formula  symmetry  method  average volume per atom [Å^3/atom]
Ba2Pt2Pd2Sb3  #119  OFR2  25.0
MgPbSe2  #123  SevenNet-0 (machine-learned potential)  26.0